Q: What does r2SCANh give for SrZn₂P₂ (P3̄m1)?
A: The net magnetic moment μ is 0.00 μ_B/atom.

Q: What does r2SCAN+rVV10 give for KTlPb2S3 (Cc)?
A: The net magnetic moment μ is 0.00 μ_B/atom.

Task: estimate the r²SCAN result for NiCoS₄ (P2₁/c).
Answer: net magnetic moment μ 0.17 μ_B/atom

Task: estimate the r²SCAN result for Os₂TiSn (Fm3̄m).
Answer: net magnetic moment μ 0.00 μ_B/atom

Task: estimate the r2SCAN+D4 result for pilsenite (Bi₄Te₃) (R3̄m).
Answer: net magnetic moment μ 0.00 μ_B/atom

Q: What does PBE0 give for disodium metasilicate (Cmc2₁)?
A: The net magnetic moment μ is 0.00 μ_B/atom.

Q: What does GGA-PBE give for Li8SnB (I4/mmm)?
A: The net magnetic moment μ is 0.00 μ_B/atom.

Task: estimate the HSE result for CsNaHfF₆ (Amm2).
Answer: net magnetic moment μ 0.00 μ_B/atom

Q: What does r2SCAN+U give for Mn₂TaMoO₆ (P2₁/c)?
A: The net magnetic moment μ is 0.70 μ_B/atom.

Task: estimate the r2SCAN+U result for La₂NiRuO₆ (R3̄).
Answer: net magnetic moment μ 0.00 μ_B/atom

Task: estimate the r²SCAN result for Y₂MgH₃ (P4/nmm).
Answer: net magnetic moment μ 0.00 μ_B/atom

Q: What does GGA-PBE give for D024 ZrPd₃?
A: The net magnetic moment μ is 0.00 μ_B/atom.